wurtzite CdTe [P63mc], neutral O interstitial, 36-atom cell, Te-rich; SevenNet-l3i5 (machine-learned potential); formation energy E_f: -0.21 eV
Ag₂In₂AsBr [Pmn2₁], Vac_In× (next to 2 Ag and 2 As), 24-atom simulation cell, with respect to the elemental phases; PBEsol (remark: doubtful); formation energy E_f: 0.38 eV
In2AlN3 [Cm], neutral N vacancy (site 3 of 6), 24-atom cell, from the pure elements; PBE+D3 (remark: doubtful: it includes the strain energy of another functional's geometry); formation energy E_f: 3.00 eV
LaZnSbO [P4/nmm], Vac_Sb×, 32-atom simulation cell, with respect to the elemental phases; PET-OMAD-S+D3(BJ) (machine-learned potential); formation energy E_f: 1.26 eV